ωB97M-V/SMD//B3LYP-D4 with no outer waters predicts that aqueous-phase [SeO2(OH)2] (tetrahedral configuration, multiplicity 1) has a lowest Wiberg bond order from Se to oxo of 1.17, a highest Wiberg bond order from Se to oxo of 1.18, a lowest Wiberg bond order from Se to hydroxide of 0.73 and a highest Wiberg bond order from Se to hydroxide of 0.74.